Computed values

| crystal | symmetry | case | experiment | functional | result |
|---|---|---|---|---|---|
| SnB4O7 | P-1 | - | - | DFT-r2SCAN | average volume per atom 13.2 A^3/atom |
| HfZrPd2Au4 | P2/c | - | - | DFT-r2SCAN | shear modulus G 50 GPa; E 137 GPa |
| W16Mo15Ga | Immm | - | - | DFT-r2SCAN | mass density 14.67 g cm⁻³; signed distance to the hull of all other phases (positive above) 37 meV atom⁻¹; cohesion energy 6.70 eV/atom; D(E_F) 0.38 per eV per atom |
| MgZnSbN3 | Cmc2_1 | - | - | r²SCAN+rVV10 | formation enthalpy -0.28 eV/atom |
| Ba2ThN2 | R-3m | - | - | r²SCAN+U | incompressibility 46 GPa |
| LiReO3 | Pnna | - | - | DFT-r2SCAN | calculated energy gap 0.00 eV |
| SiSF2 | Amm2 | boron-on-silicon substitution (BSi) | - | r²SCAN+rVV10, against HSE06's band edges | dopant acceptor ionization energy E_A − E_V 2.80 eV; distance of the deepest charge transition level from the closer band edge 2.52 eV |
| La4Ge3 | I-43d | - | - | r²SCAN+rVV10 | average volume per atom 29.1 A^3/atom |
| MgO | - | - | density = 3.58 g/cm³ (magnesia), cohesive energy = 993 kJ/mol | DFT-r2SCAN | mass density 3.63 g cm⁻³; signed distance to the hull of all other phases (positive above) -1584 meV atom⁻¹; cohesion energy 5.26 eV/atom |
| Si12O23 | C2 | - | - | DFT-r2SCAN | average volume per atom 12.7 A^3/atom |
| LuHf2Pt3Sn2Bi | C2221 | - | - | r²SCAN, harmonic | lowest Γ-point optical phonon frequency (r2SCAN, negative if imaginary) 67 1/cm; r2SCAN wavenumber of the highest optical mode at Γ excluding the non-analytical term 189 1/cm; DFT (r2SCAN) frequency of the lowest-lying period-doubling lattice mode (imaginary taken as negative) 37 1/cm; most negative vibrational frequency with the r2SCAN meta-GGA (0 if all frequencies are real) 0 1/cm; highest phonon frequency calculated with r2SCAN 189 1/cm; r²SCAN mean phonon frequency 125 1/cm |
| La3TiSb5 | P6_3/mcm | compare: elements | - | DFT-PBEsol | E_g (PBEsol) 0.00 eV |